Simulation summary

With DFT-PBE, we obtain for Nb6PtPd (space group P4/mmm) (-1% equibiaxial strain in (110)) a volume per atom of 17.1 Å^3/atom.
Calculations on K4BeP2 (space group R-3m) with SevenNet-l3i5 (machine-learned potential) (remark: without LO-TO splitting) yield a highest phonon wavenumber at q = 0 (without LO–TO splitting) of 840 cm^-1.